We ran rVV10 on Ta2W2SSe7 in Pm and found that its DOS near EF (about ±0.4 eV) is 0.514 states/eV per atom.

We ran r2SCAN+SOC on Nb6Mo5Al in Immm and found that its DOS near EF (about ±0.4 eV) is 0.615 states/eV per atom.

We ran LDA (VWN) on Co3CdN in Pm-3m and found that its DOS near EF (about ±0.4 eV) is 1.175 states/eV per atom, its degree of spin polarisation around EF is -31.80 % and its maximum local spin moment is 0.862 μ_B.

When the (110) surface of HfV2O6 in C2/m (6.5 Å film) is calculated with AM05, the VBM depth below vacuum is 4.32 eV.

We ran hybrid DFT (HSE06) on the (100) surface of MnAuAg in I4mm (5.0 Å film) and found that its electron work function is 3.88 eV.

We ran SevenNet-0 (machine-learned potential) on neutral selenium on the vanadium site (Se_V) (site 1 of 3) in V5Se8 in C2/m (26-atom cell, Se-rich) and found that its formation energy is 0.38 eV.

When a neutral iron interstitial (Fe_i) in silicon dioxide in P1 (48-atom cell, O-rich) is calculated with r2SCAN+rVV10, the formation energy is 4.43 eV.

When the (110) surface of Cr2W3 in P4/mmm (4.3 Å film) is calculated with DFT (r2SCAN), the mean nearest-neighbour distance is 2.447 Å, the geometric slab thickness excluding atomic radii is 2.099 Å and the shortest nearest-neighbor distance is 2.416 Å.

When the (001) surface of TiHf2N2 in C2/m (16.9 Å film) is calculated with hybrid DFT (HSE06), the electron work function is 3.08 eV.

We ran r2SCAN+rVV10 on BiSn6Ni in C2/m and found that its DOS near EF (about ±0.4 eV) is 0.430 states/eV per atom.

When the (001) surface of PtO2 in Pa-3 (9.8 Å film) is calculated with DFT (r2SCAN), the CBM depth below vacuum is 6.53 eV.

When Ga3Al2P2As3 in Cm is calculated with r2SCAN0 (remark: doubtful: it includes the strain energy of another functional's geometry), the mixing enthalpy with respect to Imm2 Al5P2As3 and Imm2 Ga5P2As3 is 1.000 meV atom⁻¹.

We ran hybrid DFT (HSE06) on the (11-20) surface of Sr2FeAuO6 in R-3 (11.2 Å film) (remark: not the ground state; doubtful) and found that its CBM depth below vacuum is 6.19 eV.

When the (110) surface of PdRb2F3Cl in Amm2 (7.1 Å film) is calculated with hybrid DFT (HSE06), the surface energy γ is 0.18 J m⁻².

When substitutional tin on the indium site (Sn_In) (site 2 of 2) in Al3In3B2N8 in Cmm2 (1 in 6) is calculated with DFT (r2SCAN), the cell spin magnetic moment is 1 μ_B and the maximum local spin moment is 0.112 μ_B.

We ran HISS on the (010) surface of ordered Sr0.2Ca0.8S in C2/m (8.1 Å film) and found that its calculated minimum direct energy gap is 3.648 eV.

When substitutional aluminum on the germanium site (Al_Ge) in Ni3CoGeSi3 in R3 (1 in 4) is calculated with DFT-PBEsol, the ΔE_sub is -1.42 eV.

When substitutional copper on the palladium site (Cu_Pd) (site 2 of 3) in Pd4Lu3 in R-3 (1 in 16) is calculated with r2SCAN+D3(BJ)-ATM+SOC (remark: doubtful: it includes the strain energy of another functional's geometry), the ΔE_sub is 1.41 eV.

We ran optB88-vdW on pyrochlore Lu2Zr2O7 in Fd-3m and found that its average electron effective mass is 0.57 mₑ.

We ran DFT-PBEsol on the (10-10) surface of beta-polonium (8.2 Å film) and found that its mean nearest-neighbour distance is 3.072 Å, its geometric slab thickness excluding atomic radii is 6.377 Å and its shortest nearest-neighbor distance is 3.005 Å.

When ZnPd2Ni4Mo in P-4m2 is calculated with PET-OMat-S (machine-learned potential), the mixing enthalpy with respect to P4/mmm MoPd6Zn and P4/mmm MoNi6Zn is 38.34 meV atom⁻¹.

When neutral tellurium on the osmium site (Te_Os) in OsRuTe4 in P2/m (24-atom cell) is calculated with LC-ωPBE (remark: doubtful: the moment doesn't fit the electron count, so bands are partly filled on this k-mesh), the calculated max. energy gap near EF is 0.708 eV, the calculated energy gap between occupied and unoccupied states is 0.000 eV, the cell spin magnetic moment is 0.750 μ_B and the maximum local spin moment is 0.290 μ_B.

When substitutional indium on the palladium site (In_Pd) in Zn2CuPd in P4/mmm (1 in 8) is calculated with DFT-PBEsol (remark: doubtful), the ΔE_sub is 1.79 eV.

We ran SCAN+rVV10 on the (001) surface of zinc diarsenide in P21/c (11.7 Å film) and found that its CBM depth below vacuum is 4.82 eV.

When Mo4C3Si in Pmm2 is calculated with DFT-PBEsol, the DOS near EF (about ±0.4 eV) is 0.365 states/eV per atom.

We ran DFT (r2SCAN) on the (101) surface of RuWV4 in P4/mmm (11.3 Å film) and found that its mean nearest-neighbour distance is 2.511 Å, its geometric slab thickness excluding atomic radii is 10.11 Å and its shortest nearest-neighbor distance is 2.429 Å.

We ran DFT-PBEsol on substitutional cobalt on the nickel site (Co_Ni) (site 1 of 2) in G-phase Al16Ni7Ti6 (1 in 7) and found that its ΔE_sub is -0.03 eV.

When substitutional strontium on the barium site (Sr_Ba) in HfBa6O8 in Fm-3m (1 in 12) is calculated with DFT-PBEsol, the calculated max. energy gap near EF is 2.586 eV and the calculated energy gap between occupied and unoccupied states is 2.586 eV.

When the (101) surface of Al4Pd5Ta in P4/mmm (8.7 Å film) is calculated with hybrid DFT (HSE06), the DOS near EF (about ±0.2 eV) is 0.349 states/eV per atom.

We ran hybrid DFT (HSE06) on a neutral yttrium vacancy (V_Y) in Bi2RhY in P4/nmm (32-atom cell, from the pure elements) (remark: doubtful: it includes the strain energy of another functional's geometry) and found that its formation energy is 3.12 eV.

We ran DFT (r2SCAN) on substitutional tantalum on the niobium site (Ta_Nb) in A15 niobium stannide in Pm-3n (1 in 24) (remark: doubtful: the cells may differ in a second way, such as a distortion that only some of them made, so their differences needn't come from the stated change) and found that its ΔE_sub is 0.15 eV.

We ran SevenNet-0+D3(BJ) (machine-learned potential) on NbV3O10 in P1 and found that its volume is 10.9 Å³ per atom.